Calculated properties

At the optB88-vdW level, the (001) surface plane of diamond-cubic Ge (Fd3̄m, no. 227) (8.5 Å slab, dangling bonds saturated with H) shows a calculated VBM–CBM gap of 1.2 eV.